r2SCAN meta-GGA gives an In atom (bonded to 4 O; 3.32 Å from the defect) at interstitial H (charge -1; as a hydroxyl; nearest metals In at 2.5 Å, Zn at 2.6 Å, In at 2.8 Å, Zn at 2.8 Å and Zn at 2.8 Å) in low-density a-InGaZnO4 (ρ = 4.75 g/cm³) (remark: not checked against measurements; a learned potential made the glass; metals trap two of the electrons, and in HSE06 such forms are almost never as stable as charge +1; includes a lasting rearrangement of the glass; without the cell's charged background, about 0.2 eV higher per unit of positive charge; with the core hole its sign may differ) a ΔEB(In 1s, initial state) with respect to the pristine-film In average of 0.42 eV and an initial-state ΔBE(In 1s) vs. the same atom without the defect of -0.02 eV.